PET-OMat-S+D3(BJ) (machine-learned potential) gives a two-dimensional structure of Ga₂TeSe (R3m, #160) (1 layer) a formation energy from the elements of -0.34 eV atom⁻¹.
DFT (PBE) predicts that Ta4NbVC2N4 (P3m1) has a formation energy from the elements of -0.83 eV atom⁻¹.